Simulation summary

Y11Pd4Cd9 (Cmmm), neutral Cd vacancy | r2SCAN | total magnetic moment difference (cell with one vacancy minus perfect cell) 0.00 Bohr magnetons